formula & system & theory & result \\
\hline
alpha-Al2O3 & Ir in an interstitial position, spin-1/2 center with charge +2 and approximate inversion symmetry (C_i) & PBEsol on HSE06 geometries & net spin on all the Al atoms 0.01 electrons; net spin on all the Ir atoms 0.61 electrons; net spin on all the O atoms 0.38 electrons \\
AlN & C-Y pair (C_N–Y_Al), 0 charge state, S = 1/2, near-C3v symmetry & HSE06 & net spin on all the Al atoms 0.04 electrons; net spin on all the C atoms 0.70 electrons; net spin on all the N atoms 0.16 electrons; net spin on all the Y atoms 0.10 electrons \\